Simulation summary

* BaMn2Sn2 (space group I4/mmm): r2SCAN Mn spin moment magnitude (with SOC) 4.14 μ_B
* KPb2OsO6 (space group P21/c): r2SCAN Os spin moment magnitude (with SOC) 0.43 μ_B, total spin magnetic moment with spin-orbit coupling 0.92 μB per formula unit
* Na4Pu3MoN8 (space group Cm): r2SCAN Mo spin moment magnitude (with SOC) 0.16 μ_B, total spin magnetic moment with spin-orbit coupling 9.60 μB per formula unit
* TiW(PO4)3 (space group R3c): r2SCAN+U W spin moment magnitude (with SOC) 0.42 μ_B
* Ce2H2ICl3 (space group P3m1): r2SCAN+rVV10 Ce spin moment magnitude (with SOC) 0.92 μ_B, total spin magnetic moment with spin-orbit coupling 1.98 μB per formula unit
* Tl2CdNiF6 (space group Fm-3m): r2SCAN+U Ni spin moment magnitude (with SOC) 1.75 μ_B
* MnICl3 (space group P2_1/c): r2SCAN+U+rVV10 Mn spin moment magnitude (with SOC) 3.93 μ_B
* Li2AgNpCl8 (space group P-1): r2SCAN+rVV10 Ag spin moment magnitude (with SOC) 0.37 μ_B, Np spin moment magnitude (with SOC) 2.65 μ_B, total spin magnetic moment with spin-orbit coupling 1.88 μB per formula unit